{"compound": "Se1 Zn1", "system": "C on the Se site, charge -2", "method": "DFT-PBEsol", "separation between the carbon atom and each of its 4 nearest zinc atoms [angstrom]": 1.94, "C–Zn stretching force constant for the 4 nearest Zn neighbors [eV/Å²]": 9.7}